First-principles data

[transition-state theory on r2SCAN+rVV10] a-SiO2 with a surface OH coverage of 4.1 per nm², reaction O-H* + Ge2H6 → O-GeH2(GeH3)* + H2, lateral cell area 1.45 nm², under 10 Pa of gas (remark: this method missed its lab check on sticking probabilities; one patch of a glass that a learned potential made; the slab has a lower form): Arrhenius activation energy at 250 °C, relative to the adsorbed state = 1.67 eV, log10 of the attempt frequency for reaction from the adsorbed state in s⁻¹ at 250 °C = 11.7, log10 of the first-order rate constant for reaction of the adsorbed species, in s⁻¹, at 250 °C = -4.5, log kb (base 10, backward reaction, s⁻¹) at 250 °C = -5.9, log10 of the probability of reaction per gas-surface collision at 250 °C = -16.2